Simulation summary

Within RPBE on r²SCAN geometries, Pd dissolved in IrSi (space group Pnma) (Δμ_i ≤ 0 and vacancy E_f ≥ 0 as the only bounds on the rich limits, no limits from other compounds) (remark: the same calculation in r2SCAN missed its lab check; this route is in doubt) is found to have an equilibrium activation energy of diffusion by Ir vacancies, from its most stable site (Ir-rich) of 4.39 eV, an equilibrium activation energy of diffusion by Si vacancies, from its most stable site (Ir-rich) of 3.77 eV, an equilibrium activation energy of diffusion by Ir vacancies, from its most stable site (Si-rich) of 3.07 eV and an equilibrium activation energy of diffusion by Si vacancies, from its most stable site (Si-rich) of 7.75 eV.